Simulation summary

beta-Si3N4 (P63/m), interstitial Ag, net spin 0 μB at charge -1 and 1 μB at charge -2 by HISS (remark: one charge is never the lowest (negative U)) => mass-weighted displacement ΔQ between the charge states (-1/-2) 5.06 amu^½ Å, largest displacement of an atom between the charge states (-1/-2) 0.61 Å
a-InGaZnO4 at a low density of 5.53 g/cm³, O atom (bonded to 1 In, 1 Ga and 1 Zn; 2.96 Å from the defect) at interstitial H (charge -1; as H on metal; nearest metals Zn at 1.6 Å, Ga at 2.0 Å, Zn at 3.0 Å, Zn at 3.1 Å and In at 3.2 Å) by r2SCAN meta-GGA (remark: not checked against measurements; a learned potential made the glass; usually not the lowest form at this charge; without the cell's charged background, about 0.2 eV higher per unit of positive charge; with the core hole its sign may differ) => initial-state O 1s binding-energy shift (relative to its element's mean in the defect-free film) -0.48 eV, initial-state O 1s binding-energy shift (relative to the same atom without the defect) -0.22 eV
F–Tl pair (neutral atoms, isolated), lowest of the calculated electronic states by scalar-relativistic r2SCAN => energy of the next electron configuration found above the lowest (1.1 Å apart) 0.64 eV, energy of the next electron configuration found above the lowest (1.2 Å apart) 0.56 eV
gaseous Mo(NtBu)Me⁻, triplet, anion of: (tert-butylimido)(methyl)molybdenum by ωB97M-V//ωB97X-D3(BJ) (remark: the singlet is spin-contaminated, so the true gap is probably about twice this) => electronic energy of the singlet relative to the triplet 0.41 eV
a-SiO2 with an OH site density of 4.1 sites/nm², reaction O-H* + ZrCp(NMe2)3 → O-Zr(NMe2)3* + CpH (ZrCp(NMe2)3 = (cyclopentadienyl)tris(dimethylamido)zirconium), 1.45 nm² supercell, gas pressure 10 Pa by transition-state theory on optB88-vdW//r2SCAN+rVV10 (remark: r2SCAN+rVV10 missed its lab check on sticking probabilities; a lower path may exist; one patch of a glass that a learned potential made; the saddle may be that of another motion; the slab has a lower form; with estimated vibrations) => log10 of the rate constant of the reaction from the adsorbed state in s⁻¹ (250 °C) -2.0
free-standing (100) slab of antipolar orthorhombic (Pbca) ZrO2 with 6 cation layers, indexed with a = 10.1 Å, b = 5.3 Å, c = 5.1 Å, coverage of 2 HCl per 27 Å² on each surface by r2SCAN+rVV10 (remark: not checked against measurements) => surface stress along the cell's 5.08 Å edge (positive if tensile) -1.65 N/m, surface stress perpendicular to the cell's 5.08 Å edge (positive if tensile) -2.30 N/m, magnitude of the shear surface stress along the cell's 5.08 Å edge 0.01 N/m
gas-phase dissociative electron attachment e⁻ + SiMeEt → SiMe + C2H5⁻ by CCSD(T)//ωB97X-D3(BJ) (remark: not checked against measurements) => thermochemical threshold energy at 0 K 3.21 eV
gas-phase dissociation 2-C5F8⁻ → CF3CF2CCCF2 + F⁻, parent molecule: octafluoro-2-pentyne by ωB97M-V//ωB97X-D3(BJ) (remark: not checked against measurements) => dissociation energy at 0 K 2.59 eV
gallium mononitride (GaN), P_N-P_N, in the q = +2 charge state by r2SCAN meta-GGA (remark: such values missed their lab check, which had only other elements) => initial-state Ga 2p binding-energy shift from the perfect crystal (one atom 1.9 Å from the defect's centre) 1.88 eV, initial-state Ga 2p binding-energy shift from the perfect crystal (mean over 4 atoms 2.7 Å from the defect's centre) 0.95 eV, initial-state Ga 2p binding-energy shift from the perfect crystal (mean over 2 atoms 3.6 Å from the defect's centre) 1.38 eV
surface reaction Mo(NH)Br3(ads) → Mo(NH)Br2(ads) + Br(ads) on the Mo/N-terminated (001) plane of β-Mo2N by optB88-vdW//rev-vdW-DF2 (remark: the same calculation in rev-vdW-DF2 missed its lab check; the program warned about an electronic state) => activation barrier from the adsorbed reactant 0.24 eV
Zr-doped InGaZnO4 (R3m, 25% of Ga sites substituted, 3.1×10²¹ cm⁻³), non-SOC calculation, crystal with distinct Ga and Zn layers, ordered array of charge-neutral dopants, undoped lattice constants from r2SCAN by TASK on r2SCAN geometries (remark: the same calculation in HSE06 missed its lab check) => optical effective mass of the electrons 0.634 m_e, unscreened plasma energy 2.58 eV
CRe2 (P63/mmc), at the r2SCAN equilibrium geometry by LAK + Boltzmann transport with a constant mean free path (remark: not checked against measurements) => transverse orbital magnetoresistance Δρ/ρ (averaged over three axes, with field times mean free path at 100 T nm) 0.12 %, transverse orbital magnetoresistance Δρ/ρ (averaged over three axes, with field times mean free path at 1000 T nm) 7.8 %, longitudinal orbital magnetoresistance Δρ/ρ (averaged over three axes, with field times mean free path at 100 T nm) 0.038 %, longitudinal orbital magnetoresistance Δρ/ρ (averaged over three axes, with field times mean free path at 1000 T nm) 2.5 %
the gas-phase dissociation Ir(MeCp)(C2H4) → Ir(MeCp) + C2H4 by B2GP-PLYP-D3(BJ)//ωB97X-D3(BJ) (remark: not checked against measurements) => bond dissociation energy at 0 K 3.25 eV
Al2O3 on In3GaZn2O8 (both amorphous), model's only O atom bonded to two Ga and one Zn in the amorphous In3GaZn2O8 in a stack by PBEsol on HSE06 geometries (remark: atoms' shifts narrowly missed their lab check; one small model of the interface) => initial-state O 1s binding-energy shift (relative to the mean line inside the amorphous In3GaZn2O8) -0.13 eV
Pca2_1 ZrO2:(Al,Si) with 6.25% Al and 3.12% Si on the cation sublattice and 1.56% charge-compensating V_O on the O sublattice, σ = 0, Zr29Al2SiO63 SQS (one configuration), monodomain, direction 1 = longest axis, direction 3 = +P defined from the fluorite structure by DFT (PBEsol) (remark: not checked against measurements; the polar phase is strongly distorted) => piezoelectric constant d33 -2.6 pm/V, piezoelectric constant d31 -0.5 pm/V, piezoelectric constant d32 -4.1 pm/V, piezoelectric constant d15 -9.3 pm/V, piezoelectric constant d24 15.4 pm/V, piezoelectric constant d33,f of a clamped film (along c) -4.38 pm/V
Rh(CH2CHCH2)2* + O* → Rh(CH2CHCH2)* + CH2CH(CH2)O* step on the (211) surface of Rh by rev-vdW-DF2 (remark: this method missed its lab check; the path may rise further; a much lower path may exist; only an estimate, as no saddle converged) => activation barrier from the separately adsorbed reactants 2.46 eV
cyclo[C(CHCH3)CHCHCHCH](a) → cyclo[C(CHCH3)CCHCHCH](a) + H(a) step on a NiSi2(111) slab with Si termination by optB88-vdW//rev-vdW-DF2 (remark: not checked against measurements) => reaction energy (each species adsorbed separately) 0.56 eV
gas-phase formation of BClF2 and AlCl2F from BF3 and AlCl3 via ligand exchange by PBE0-D3(BJ)//ωB97X-D3(BJ) (remark: not checked against measurements) => reaction enthalpy at 298 K 42.7 kJ/mol
gaseous SiH2MeCl⁻, doublet, anion of: chloro(methyl)silane by ωB97X-D3(BJ) (remark: the ion is at best metastable) => lowest Hirshfeld spin population on one lone H on the central Si 0.02, highest Hirshfeld spin population on one lone H on the central Si 0.11, Hirshfeld spin population on the methyl ligand 0.05, Hirshfeld spin population on the Cl atom 0.18
CH3CH2I adsorbed on Ru(0001) by rev-vdW-DF2 (remark: this method missed its lab check) => adsorption energy (negative if bound) -1.43 eV, formation energy (against CH4(g), HI(g) and H2(g)) -0.20 eV
electron-attachment-induced fragmentation of vapor-phase WO2Cl2 into WO2Cl⁻ and neutral Cl by ωB97M-V//ωB97X-D3(BJ) (remark: not checked against measurements) => thermochemical threshold energy at 0 K 1.92 eV
W (110), bare, reaction [C5H14NSi]* + HfCp2Me2 → Me* + [C5H14NSi]Hf(C5H5)2Me* (HfCp2Me2 = bis(cyclopentadienyl)dimethylhafnium) at a full inhibitor layer of (dimethylamino)trimethylsilane (bound by SiMe3(NMe2) → SiC5H14N* + ½ H2; 2.0 per nm²), A = 1.48 nm² per cell by optB88-vdW//r2SCAN+rVV10 (remark: not checked against measurements; from a constrained structure, not a true saddle) => transition-state energy (relative to the separated reactants) 1.34 eV, activation barrier (from the adsorbed state) 2.15 eV
otherwise H-covered 3C-SiC(001)-2×1, band of the Si-H stretch of SiH bonded to two C and Si (one mode per cell) at the reacting site before the step C2H2(g) → C2H2* (at the two atoms of one dimer (bare Si and bare Si)), in-plane cell area of 1.5 nm² by r2SCAN+rVV10 (remark: not checked against measurements) => infrared intensity (per cell, field normal to the surface) 7.3 km/mol
layered hexagonal (held flat) AlN with Lu on 16.7% of the cation sites, clamped to the wurtzite phase's (0001) plane at +2% biaxial strain, one quasi-random Al40Lu8N48 cell by r2SCAN meta-GGA (remark: not checked against measurements) => energy relative to the wurtzite film 257.9 meV per formula unit
2×1 reconstruction of the clean Si(001) surface, reaction H2O(g) → OH* + H* (dissociative adsorption) at neighbouring atoms of two dimers in one row (bare Si and bare Si), A = 2.36 nm² per surface cell by r2SCAN+rVV10 (remark: the path was followed in a higher electronic state) => length of the new O-Si bond in the product 1.65 Å, length of the new H-Si bond in the product 1.49 Å
bare (0001)-oriented cobalt surface, ordered monolayer of the sulfonic acid C4H10O3S (R-SO3H → RSO3* + ½ H2, R = butyl), molecules packed at 3.17 per nm², 1 to a cell by rev-vdW-DF2 (remark: this kind of calculation missed its lab check; such tilts were far too large) => tilt of the tails from the surface normal 81 degrees
cation-deficient rocksalt Al0.75Sc0.25N with 6.25% Zr and 2.08% compensating vacancies on the cation sublattice, stress-free, Al32Sc12Zr3N48 SQS supercell, one configuration by r2SCAN+rVV10 (remark: this method missed its lab check) => energy relative to the wurtzite phase 119.2 meV per formula unit
aqueous complexation of [Ru(H2O)6]³⁺ with the dianion C4H5NO4²⁻ yielding [Ru(C4H5NO4)(H2O)3]⁺ plus 3 H2O, ligand, in any protonation state: L-aspartate by ωB97M-V/SMD//B3LYP-D4 with 12 explicit outer waters (remark: this method missed its lab check; the method's mean absolute error on like measurements is 1.8 log units) => log10 of the binding constant at 25 °C 20.6, standard Gibbs energy of reaction at 25 °C -117.4 kJ/mol
the reaction SiH4* → SiH3* + H* on Ni/Si-terminated NiSi(111) precovered with 1.9 acac per nm², 1.54 nm² cell, acac: acetylacetonate by harmonic transition-state theory on optB88-vdW//rev-vdW-DF2 (remark: the same calculation in rev-vdW-DF2 missed its lab check on clean surfaces' barriers) => log10 of the forward rate constant in s⁻¹ (200 °C) 8.7, log10 of the forward rate constant in s⁻¹ (300 °C) 9.2, log10 of the forward rate constant in s⁻¹ (400 °C) 9.5, log10 of the backward rate constant in s⁻¹ (300 °C, per site at unit coverages) 1.9, log10 of the reaction probability per collision from the gas (300 °C, if the layer doesn't block it) -1.8
gas-phase dissociation SbH2(tBu)⁺ → SbH2 + tBu⁺ by ωB97M-V//ωB97X-D3(BJ) (remark: not checked against measurements) => dissociation energy at 0 K 0.47 eV
AlMe3 adsorbed on bare rutile GeO2(110), coverage 0.93 per nm², reacted: split into AlCH3 (on O) and 2 × CH3 (on Ge), 2 Al-C bonds opened by HSE06-D3//r2SCAN+rVV10 (remark: not checked against measurements; depends on the slab's thickness; counts from the monomer, though the vapour can be largely dimers; other products may be lower) => reactive adsorption energy from the gas (negative if exothermic) -3.92 eV
H2O adsorbed on Ir(111) with an F precoverage of 13.6 nm⁻², in-plane cell area 1.03 nm² by rev-vdW-DF2 => net Bader charge on the adsorbate 0.26 e, work function change on adsorption -0.47 eV, highest harmonic wavenumber of the adsorbate 3202 cm-1